Calculated properties

DFT (PBE) gives Eu2(CN2)Cl2 (C2/m) an enthalpy of formation of -1.52 eV/atom. r2SCAN meta-GGA gives MnFeRh2 (Fm-3m) an enthalpy of formation of -0.36 eV/atom. r2SCAN+rVV10 predicts that MnNi2P2 (P21/m) has a mean atomic volume of 13.7 Å^3/atom. DFT-LDA gives ThSr$_2$O$_4$ (Pbam, orthorhombic) (compare: mixture) a V$_{LDA}$ of 16.14 Å^3/atom and an energy of formation ΔE$_f$ (DFT-LDA) of -3.539 eV/atom. r2SCAN+U gives Na$_2$Ni$_3$O$_8$ (P$\bar{1}$, triclinic) a mean atomic volume of 12.6 Å^3/atom. HSE06 hybrid DFT gives Ho3ScS6 (R3) (remark: 4f levels left out) a theoretical energy gap of 3.10 eV. r2SCAN meta-GGA predicts that CdPdGd (P$\bar{6}$2m, hexagonal) has an elastic shear modulus of 26 GPa and an elastic modulus of 70 GPa. r2SCAN meta-GGA predicts that Gd$_2$CF$_2$ (P$\bar{3}$m1, trigonal) has a largest site-resolved magnetic moment of 6.92 μ_B, a saturation magnetisation μ_0M_s of 0.00 T and an energy gain of the FM state over the most stable alternative spin configuration of -4 meV per magnetic atom. r2SCAN+rVV10 predicts that LiAg3TiTe4 (P-43m) has an enthalpy of formation of -0.48 eV/atom. vdW-DF-cx gives NbSeCl (R3m, rhombohedral) a mean atomic volume of 20.6 Å^3/atom. r2SCAN meta-GGA predicts that Hf2Pd3 (I4/mmm) has a crystal density of 12.92 g/cm^3, an E$_{coh}$ per atom of 5.78 eV/atom and a DOS(E$_F$) of 0.458 per eV per atom. r2SCAN+rVV10 gives PaRbS$_3$ (Pm$\bar{3}$m, cubic) a bulk modulus B$_0$ of 69 GPa. r2SCAN meta-GGA gives rock-salt AgBr (Fm-3m) a high-frequency dielectric constant ε$_∞$ (r2SCAN) of 5.22. Measurements on it find an electronic permittivity of 4.62 (NaCl type). DFT (PBE) predicts that antiperovskite InSc$_3$B has a bulk modulus B$_0$ of 78 GPa. r2SCAN+rVV10 predicts that MnCsPO$_4$ (Pna2$_1$, orthorhombic) has a theoretical energy gap of 3.42 eV. HSE06 hybrid DFT gives Zn2P2S6 (C2/m) a theoretical smallest direct gap of 3.56 eV. r2SCAN meta-GGA gives Ga$_2$Ni$_2$Ba (I4/mmm, tetragonal) an enthalpy of formation of -0.35 eV/atom. r2SCAN+U gives Fe$_2$O$_3$ (P$\bar{1}$, triclinic) a theoretical smallest direct gap of 1.89 eV. In the lab, Fe2O3 (corundum, R-3c) shows a smallest direct gap of 2.58 eV (photoelectrochemical spectral response). PBEsol+DMFT at 600 K with a fixed double counting predicts that Ti5GaSb2 (I4/mcm) has a magnetic-ion character at the poorer band edge in DMFT, set to 0 if gapless or if a wide band determines the gap of 0.0 %. r2SCAN+rVV10 gives Zr$_3$Cd$_2$Bi$_2$S$_{11}$ (P$\bar{3}$m1, trigonal) a theoretical energy gap of 0.92 eV. r2SCAN+U gives Na2Co3I8 (R-3m) a crystal density of 4.61 g/cm^3 and a signed distance to the hull of all other phases (positive above) of 48 meV per atom. a learned potential, which relaxed it where DFT didn't predicts that AlAsTe3 (P21/m) has a MLIP equilibrium volume V$_0$ of 30.88 Å^3/atom, a formation energy E$_f$ from a purely MLIP-based relaxation of -0.241 eV/atom and an energy above the hull after geometry optimization with a machine-learning force field alone of 50 meV per atom. r2SCAN+rVV10 predicts that Ba3InO (Pm-3m) has a mean atomic volume of 32.8 Å^3/atom. r2SCAN meta-GGA gives TiMg$_2$O$_4$ (I4/mmm, tetragonal) a crystal density of 3.77 g/cm^3 and a signed distance to the hull of all other phases (positive above) of 106 meV per atom. When TiMg2O4 (Fd-3m) is measured, the density is 3.53 g/cm³ (298 K). HSE06 hybrid DFT gives Si$_3$H$_3$N$_2$Cl$_7$ (P1, triclinic) a theoretical energy gap of 6.49 eV. r2SCAN+U predicts that NiCuLiF$_6$ (P4$_2$nm, tetragonal) has a magnetization M of 0.00 μB per atom. r2SCAN meta-GGA gives MoAs$_2$P$_6$ (C2/m, monoclinic) an enthalpy of formation of -0.16 eV/atom. r2SCAN+U+rVV10 predicts that FeKCl$_4$ (P1, triclinic) has a magnetization M of 0.00 μB per atom. r2SCAN+U gives Fe3GaO6 (Pna21) a crystal density of 5.22 g/cm^3 and a signed distance to the hull of all other phases (positive above) of 15 meV per atom. r2SCAN meta-GGA predicts that UFe2P2 (I4/mmm) has a largest site-resolved magnetic moment of 2.14 μ_B, a saturation magnetisation μ_0M_s of 0.18 T and a modulus of the electron spin polarization P(E$_F$) of 46 %. diffusion Monte Carlo on cohesion (with LDA's fixed nodes, against r2SCAN+rVV10) gives LaO$_2$H (I4/mcm, tetragonal) a diffusion Monte Carlo correction to the cohesive energy of -0.04 eV/atom. r2SCAN+U gives MnO$_2$ (Cmcm, orthorhombic) an enthalpy of formation of -1.61 eV/atom. In the lab, MnO2 (phase not stated) shows a formation enthalpy of -520 kJ/mol (298 K).